Simulation summary

[DFT-r2SCAN] amorphous gallium zinc oxide with an atomic Ga:Zn ratio of 1:1, Zn atom (neighbours O at 1.96, 2.04 and 2.35 Å; H at 1.60 Å; nearest metal Ga at 2.64 Å; 1.6 Å from the defect) at an O vacancy with one H 2.2 Å away (charge -1; as H on metal; the missing O was bonded to 1 Ga and 3 Zn; the metals nearest to the vacant site are Ga at 1.5 Å, Zn at 1.7 Å, Zn at 1.8 Å, Zn at 2.0 Å and Ga at 3.3 Å) (remark: not checked against measurements; a learned potential made the glass; metals trap two of the electrons; without the cell's charged background, about 0.2 eV higher per unit of positive charge; with the core hole its sign may differ): initial-state Zn 1s core-level shift (CLS) from the mean Zn binding energy in the defect-free film = 1.19 eV, initial-state Zn 1s core-level binding energy shift relative to the same atom in the defect-free structure = 0.86 eV
[LAK on r2SCAN geometries] amorphous phase of In-Ga-Zn-O with 1:4:1 cation stoichiometry, Ga atom (bonded to 5 O at 1.85 to 2.00 Å), quenched structure 4, no defects (remark: such values missed their lab check; a learned potential made the glass): ⁷¹Ga quadrupolar coupling constant C_Q = -7.7 MHz
[r2SCAN+rVV10] hexagonal WS2 (P63/mmc), 2H, uniaxial tensile stress along [10-10]: transverse strain ε⊥ orthogonal to [-12-10] and the load under an applied tensile strain of 30% = -4.3 %
[rev-vdW-DF2] dmap adsorbed on Al-terminated Ni2Al3(10-11), dmap: 1-dimethylamino-2-propoxide: shortest O–Al bond length between adsorbate and surface = 1.94 Å, shortest N–Al bond length between adsorbate and surface = 2.28 Å, longest C–C bond in the adsorbed species = 1.53 Å, intra-adsorbate C–O bond length = 1.43 Å, longest intra-adsorbate C-N bond length = 1.50 Å